rhombohedral CH3O3PPb (R-3); r2SCAN+rVV10; elastic tensor component C15: -0.8 GPa
orthorhombic PtPd5Ti6 (Immm); r²SCAN; elastic tensor component C44: 84.8 GPa; elastic tensor component C55: 110 GPa; elastic tensor component C66: 84.5 GPa